DFT results

When $\mathrm{Zn_{In}}$ (next to 6 S) in In$_2$Sb$_2$S$_3$Te$_3$ in No. 160 (doped with 25% zinc) is calculated with r2SCAN+D3(BJ), the mean distance from the doped site to its 6 nearest neighbours is 2.927 Å and the change in volume per atom is -1.635 %.
When $\mathrm{Cd_{Al}}$ in Ca$_2$AlO$_4$ in No. 139 (1 out of 5) is calculated with r2SCAN meta-GGA, the mean distance from the doped site to its 6 nearest neighbours is 2.146 Å and the change in volume per atom is 4.095 %.
When Mg substituting for In in CaInGaF6 in P312 (25% Mg) is calculated with DFT (PBEsol), the mean distance from the doped site to its 6 nearest neighbours is 2.053 Å and the change in volume per atom is -6.137 %.
When $\mathrm{Sc_{Zr}}$ in ZrMo$_2$O$_8$ in No. 12 (1 out of 4) is calculated with r2SCAN+rVV10, the mean distance from the doped site to its 6 nearest neighbours is 2.080 Å.